DFT results

According to r2SCAN+rVV10, the (011) surface of antipolar orthorhombic (Pbca) Hf0.5Zr0.5O2 (long axis a, with water at a chemical potential of -1.0 eV from a free molecule's energy at 0 K, lowest termination found) (remark: not checked against measurements) has a surface energy of 2.06 J/m² and a water coverage of 0 H2O per nm². At the r2SCAN+rVV10 level, the surface with Miller indices (101) of ZrO₂ in its monoclinic P21/c structure (with water at a chemical potential of -1.0 eV from a free molecule's energy at 0 K, lowest termination found) (remark: not checked against measurements) shows a surface energy of 1.94 J/m² and a water coverage of 0 H2O per nm².